When a thin (110)-oriented layer of indium arsenide (InAs) (~11 Å thick, outermost As replaced by Sb) is calculated with PBE+D3(BJ), the conduction band minimum below the vacuum level is 4.0 eV.
When a thin (110)-oriented layer of yttrium scandium nitride (YScN$_{2}$) (approx. thickness: 10 Å, orientation: {100} (parent cubic basis), substitution: In for outermost Y) is calculated with HSE06, the conduction band minimum below the vacuum level is 3.5 eV.